Simulation summary

rev-vdW-DF2 gives Ni(CH₂CHCH₂)(CH₂CHCH)(ads) on NiSi(111) with Ni/Si termination a nearest surface Si distance from adsorbate Ni of 2.29 Å, a shortest Ni(adsorbate)–Ni(surface) bond length of 2.62 Å, a nearest surface Si distance from adsorbate C of 1.94 Å, a r_max(Ni–C), adsorbate-internal bonds of 2.16 Å and a max. C-C bond length (adsorbate) of 1.50 Å.
rev-vdW-DF2 predicts that atomic Ni adsorbed on Ni-terminated δ-Ni2Si(100) (axes b < a < c) has a nearest surface Si distance from adsorbate Ni of 2.31 Å and a shortest Ni(adsorbate)–Ni(surface) bond length of 2.36 Å.